First-principles data

Ca10PbSb5 in Amm2, far pair | OFR2 | density of states within about 0.4 eV of the Fermi level 0.271 states/eV per atom
La2PdGe2 in C2/m, No. 12, neutral H interstitial defect (H_i), 30-atom cell | HSE06 | density of states within about 0.4 eV of the Fermi level 0.371 states/eV per atom
TaTi5C4Si2 in P-3m1, No. 164, neutral Ta vacancy (VTa), 48-atom cell | HSE06 | density of states within about 0.4 eV of the Fermi level 0.248 states/eV per atom
Y8GaSb3Te4 in R-3m, No. 166, neutral Te vacancy (VTe) (site 2 of 2), 32-atom cell | LDA | density of states within about 0.4 eV of the Fermi level 0.387 states/eV per atom
Sr2AgPdNi8 in P-6m2, No. 187 | r2SCAN | density of states within about 0.4 eV of the Fermi level 0.878 states/eV per atom | spin polarisation near the Fermi level -64.33 % | largest spin moment on one atom 0.671 μB
NiAs-type TiS, Fe atom occupying a Ti lattice site (FeTi), 1 in 18 | r2SCAN (remark: doubtful: the cells may be in different spin or electronic states, so their differences needn't come from the stated change) | density of states within about 0.4 eV of the Fermi level 0.577 states/eV per atom | net spin moment of the cell 4.417 μB
Ti6PtNiSi8 in Pm, neutral Ti vacancy (site 3 of 6), 32-atom cell | SCAN+rVV10 | density of states within about 0.4 eV of the Fermi level 0.551 states/eV per atom
Ti3Ta2NbGe4 in Amm2, No. 38 | AM05 | density of states within about 0.4 eV of the Fermi level 0.414 states/eV per atom
GeSi3C3Sn in P3m1, No. 156 | BEEF-vdW | density of states within about 0.4 eV of the Fermi level 0.125 states/eV per atom
Ca2Cu4AlGe3 in C222, No. 21, Fe atom occupying a Cu lattice site (FeCu) (site 2 of 3), 1 in 12 | HSE06 | density of states within about 0.4 eV of the Fermi level 0.324 states/eV per atom | spin polarisation near the Fermi level -0.72 % | largest spin moment on one atom 3.246 μB
W2TiMoTe8 in P3m1, No. 156, Cr atom occupying a W lattice site (CrW) (site 1 of 2), 1 in 6 | r2SCAN+rVV10 | density of states within about 0.4 eV of the Fermi level 0.221 states/eV per atom | spin polarisation near the Fermi level -4.67 % | net spin moment of the cell 0.111 μB | largest spin moment on one atom 2.526 μB
MgPtPd2 in P4/mmm, No. 123 | mBEEF | density of states within about 0.4 eV of the Fermi level 0.793 states/eV per atom
TaRuPt2 in P4/mmm, neutral O interstitial, 32-atom cell | AM05 | density of states within about 0.4 eV of the Fermi level 0.587 states/eV per atom
Ba2AgIn7 in P-4m2, No. 115, neutral In vacancy (VIn) (site 3 of 5), 30-atom cell | PBEsol | density of states within about 0.4 eV of the Fermi level 0.406 states/eV per atom
Zr2Si in I4/mcm, No. 140, Re atom occupying a Si lattice site (ReSi), 12.5% Re | PBEsol | density of states within about 0.4 eV of the Fermi level 0.769 states/eV per atom
HfZrMo2Si2 in Pmn2_1, No. 31 | SCAN+rVV10 | density of states within about 0.4 eV of the Fermi level 0.419 states/eV per atom
CaLa2Zn in P4/mmm, neutral La vacancy, 32-atom cell | PBEsol | density of states within about 0.4 eV of the Fermi level 1.237 states/eV per atom
Fe2RhAu in P4/mmm | HSE06 | density of states within about 0.4 eV of the Fermi level 0.404 states/eV per atom | spin polarisation near the Fermi level -55.49 % | largest spin moment on one atom 3.429 μB
Ru5Pt7 in Cm, No. 8, neutral C interstitial defect (C_i), 36-atom cell | r2SCAN | density of states within about 0.4 eV of the Fermi level 0.972 states/eV per atom
ordered Sr0.25Ca0.75Cu in P3m1, No. 156, Ag atom occupying a Cu lattice site (AgCu) (site 2 of 4), 1 in 16 | r2SCAN+rVV10 | density of states within about 0.4 eV of the Fermi level 0.583 states/eV per atom
TaNb5As2P4 in Cm, No. 8 | r2SCAN+D3(BJ) | density of states within about 0.4 eV of the Fermi level 0.213 states/eV per atom
Mo4ReS9Te in Cm, No. 8 | r2SCAN | density of states within about 0.4 eV of the Fermi level 0.403 states/eV per atom | spin polarisation near the Fermi level 8.30 % | largest spin moment on one atom 0.420 μB
Sr4IrRuO8 in Cmmm | PBEsol | density of states within about 0.4 eV of the Fermi level 0.406 states/eV per atom | spin polarisation near the Fermi level -3.23 % | largest spin moment on one atom 0.761 μB
La2Cu2O5 in Pbam, No. 55 | vdW-DF3-opt1 | density of states within about 0.4 eV of the Fermi level 0.243 states/eV per atom
Sr5Al6 in P-6m2, No. 187, La atom occupying a Sr lattice site (LaSr) (14-fold site), 1 in 20 | r2SCAN+SOC | density of states within about 0.4 eV of the Fermi level 0.537 states/eV per atom
BaMgAg2In in I-4m2, No. 119, Sr atom occupying a Ba lattice site (SrBa), 1 in 5 | PBEsol | density of states within about 0.4 eV of the Fermi level 0.561 states/eV per atom
1T-ZrTe2 in P-3m1, No. 164, Cr atom occupying a Zr lattice site (CrZr), 1 in 9 | r2SCAN+rVV10 | density of states within about 0.4 eV of the Fermi level 0.224 states/eV per atom | spin polarisation near the Fermi level 5.28 % | net spin moment of the cell 2.866 μB | largest spin moment on one atom 3.215 μB
TiPdGe in P-62m, No. 189, Nb atom occupying a Pd lattice site (NbPd), 16.7% Nb | optB88-vdW | density of states within about 0.4 eV of the Fermi level 0.644 states/eV per atom
Y2Ni3Cu in P6_3/mmc, No. 194, neutral antisite Cu on the Y sublattice (CuY), 36-atom cell | vdW-DF2 | density of states within about 0.4 eV of the Fermi level 0.593 states/eV per atom
ordered InP0.5Sb0.5 in P3m1, No. 156 | rev-vdW-DF2 | density of states within about 0.4 eV of the Fermi level 0.081 states/eV per atom
CsCl-type PdCu | PBEsol+SOC | density of states within about 0.4 eV of the Fermi level 1.149 states/eV per atom
SnGe2Si4 in P1, Sb substituting for Ge (site 3 of 4), 1 in 8 | PBEsol | density of states within about 0.4 eV of the Fermi level 0.216 states/eV per atom